| crystal | space group | system | theory | longest distance from W to its first shell of neighbours [Å] | mean transverse strain [%] |
|---|---|---|---|---|---|
| Ti4MoWAl6 | C2/m | +1.6% uniaxial strain along [010] | r²SCAN | 2.950 | -0.494 |
| Ni1 Ru1 W2 | Pmm2 | -1% axial strain in the [001] direction | r²SCAN | 2.763 | 0.309 |